formula & system & method & remark & principal ⁶⁹Ga hyperfine value (smallest in size) [MHz] & principal ⁶⁹Ga hyperfine value (middle in size) [MHz] & principal ⁶⁹Ga hyperfine value (largest in size) [MHz] \\
\hline
hexagonal GaN & nitrogen-site arsenic next to gallium-site boron, charge +1, spin 1/2, about Cs symmetry, nucleus: Ga with 4 N at 1.95 to 2.10 Å, 3.12 Å from the atom with the most spin & HSE & the isotropic part lacks core polarization & -16.9 & -21.4 & -22.0 \\
cubic GaP & gallium-site magnesium next to a phosphorus vacancy, charge -1, spin 1/2, about Cs symmetry, nucleus: Ga with 4 P at 2.36 to 2.37 Å, 3.98 Å from the atom with the most spin & HSE & the isotropic part lacks core polarization & 74.4 & 75.5 & 86.3 \\
beta-Ga$_{2}$O$_{3}$ & oxygen-site carbon next to oxygen-site chlorine, charge 0, spin 1/2, on the O site with 3 Ga at a mean 1.91 Å and the O site with 4 Ga at a mean 2.01 Å, about Cs symmetry, nucleus: Ga with 5 O at 1.91 to 2.09 Å and 1 C at 2.19 Å, 2.19 Å from the atom with the most spin & HSE & this charge is never the stable one; the isotropic part lacks core polarization & 327 & 330 & 433 \\